DFT results

[LC-ωPBE-D3(BJ)/SMD//B3LYP-D4] scission of the Si-N bond of Si(OH)3-NH2 (a Si3N4 model cluster) by OH⁻ in aqueous solution, 1 further explicit water, etchant at 1 mol/L, associative path (remark: this method missed its lab check; with so few waters the separated reactants lie too high, so the etchant seems too reactive; ωB97M-V's Si-N barriers are far below those from measured etch rates): activation free energy at 25 °C (largest rise from the reactants or any earlier minimum) = 49.8 kJ/mol, base-10 logarithm of the per-bond Eyring rate in s⁻¹ at 25 °C and an etchant concentration of 1 mol L⁻¹ = 4.1
[LAK on r2SCAN geometries] amorphous InGaZnO4 cooled from the melt at 270 K/ps, O atom (bonded to 1 In, 1 Ga and 1 Zn; to 1 In, 1 Ga and 2 Zn without the defect; 2.84 Å from the defect) at an O vacancy (charge +2; the missing O was bonded to 1 Ga and 2 Zn; nearest metals Ga at 2.0 Å, Ga at 3.0 Å, Zn at 3.0 Å, Zn at 3.0 Å and Ga at 3.1 Å) (remark: such values missed their lab check; a learned potential made the glass; includes a lasting rearrangement of the glass): electric quadrupole coupling constant C_Q of the O-17 nucleus = 4.38 MHz
[r²SCAN] amorphous indium gallium zinc oxide with an atomic ratio of In:Ga:Zn = 1:2:1, O atom (neighbours Ga at 1.83 Å (which has 5 O), Ga at 1.88 Å (4 O), In at 2.14 Å (6 O); 2.69 Å from the defect) at interstitial H (charge -1; as H on metal; nearest metals Zn at 1.7 Å, Ga at 1.9 Å, Zn at 2.6 Å, Ga at 2.9 Å and In at 3.0 Å) (remark: not checked against measurements; a learned potential made the glass; usually not the lowest form at this charge; includes a lasting rearrangement of the glass; without the cell's charged background, about 0.2 eV higher per unit of positive charge; with the core hole its sign may differ): initial-state O 1s binding energy relative to the average for oxygen in the defect-free film = -0.91 eV, defect-induced initial-state shift in the O 1s binding energy of the same atom = -1.03 eV
[r²SCAN] O_i in a-In-Ga-Zn-O (In:Ga:Zn = 1:4:1), charge 0, as a peroxide ion, with O bonded to Ga at 1.92 Å, Ga at 1.95 Å, and O bonded to Ga at 2.03 Å, Zn at 2.06 Å (remark: a learned potential made the glass): r(O–O) = 1.474 Å, highest harmonic vibrational frequency of the defect atoms (host fixed) = 884 cm^-1, mean atoms-in-molecules (AIM) charge of that oxygen = -0.71 e
[HSE06] N on O's site in amorphous Ga2O3, at an O site originally bonded to Ga at 1.79 Å, Ga at 1.86 Å, Ga at 1.98 Å, Fermi level at the conduction band minimum, against ½N2 and ½O2 (remark: a learned potential made the glass; not checked against measurements, and a related check on crystals missed; one site in one model): formation energy at charge +1 = 6.93 eV, formation energy at charge -1 = 3.36 eV
[PBEsol (partly with r2SCAN force constants) + T-matrix and Boltzmann transport] 4H-silicon carbide, Er replacing C, erbium shifted off the quasicubic carbon position in the 4H phase, net charge +2, 1 unpaired electron, scattering by free carriers omitted, mean over crystal directions (remark: the same calculation in r2SCAN missed its lab check on dopants that give free carriers; the defect's scattering is probably a little low; leaves out scattering by the defect's spin or reorientation; from a small supercell, whose images affect the defect strongly): critical defect concentration for a 10% drop in κL at 300 K = 6.5e+17 cm⁻³, critical defect concentration for a 50% drop in κL at 300 K = 1.2e+19 cm⁻³
[r²SCAN] copper germanide (Cu3Ge) [Pmmn, No. 59], slip on (001) with slip vector [010], interplanar spacing at the slip plane 1.48 Å, lattice parameters b < c < a: Burgers vector magnitude of the slip = 4.170 Å
[ωB97M-V//PBE0-D3(BJ)] gas-phase reaction SeMe(iBu) → SeMe + iBu: reaction enthalpy for bond cleavage at 298 K = 255.4 kJ/mol, ΔG (298 K, 1 bar) = 203 kJ/mol, ΔG (500 K, 1 bar) = 166 kJ/mol, ΔG (700 K, 1 bar) = 129 kJ/mol
[r²SCAN] P-for-Ti substitution at the coherent TiSi2(C54)(001)/O-terminated SiO2(α-quartz)(0001) interface, solute density one per 0.59 nm², 1:1 coincidence cell, 0.1° rotation, SiO2 strained by -2.9% and -3.4%, cell setting with a shortest and c longest (remark: this method missed its lab check; an idealized interface, with no sites tried inside the SiO2; the host has moments that may be an artifact; the conductor would break within itself first; the fracture surfaces are metastable; the bare oxygen-rich face may have a lower form): Rice-Wang change in work of separation per solute atom, solute on the TiSi2 fracture surface (negative if embrittling) = -3.04 eV, change in Griffith work of interfacial separation due to the solute, per unit area, solute on the TiSi2 free surface after cleavage = -0.83 J/m^2
[B2GP-PLYP-D3(BJ)//ωB97X-D3(BJ)] gas-phase dissociative electron attachment e⁻ + Ti(vinyl)4 → Ti(vinyl)3 + C2H3⁻ (remark: not checked against measurements): thermochemical reaction threshold ΔE(0 K) = 2.24 eV
[HSE06//r2SCAN+rVV10] rearranged, initially bare monoclinic HfO2(001) surface at an adsorbed HF coverage of 5.7 nm⁻², in-plane supercell area: 1.05 nm2 (remark: a rebuilt layer, which a real surface needn't reach): ΔE_vac vs. the unmodified surface (referenced to the potential deep in the slab) = -0.34 eV
[ωB97M-V/C-PCM//B3LYP-D4] aqueous oxidation of the Si-H bond of Si(OH)-H on an edge of a ten-atom cage cut from silicon and capped with H, as on a (100) face (a cluster model of silicon) by H2O2, multistep oxidation in 1 M etchant with 3 extra explicit solvent waters (remark: this method missed its lab check): activation free energy at 25 °C (largest rise from the reactants or any earlier minimum) = 126.6 kJ/mol, base-10 logarithm of the per-bond Eyring rate in s⁻¹ at 25 °C and an etchant concentration of 1 mol L⁻¹ = -9.4